Computed values

* V4MnMo3 (space group #123), P4/mmm ordering, 50% unlike pairs: r2SCAN meta-GGA volume 14 Å³ per atom
* C28H18N6 (space group #2): DFT-LDA (remark: doubtful: it includes the strain energy of another functional's geometry) formation energy 0.1 eV per atom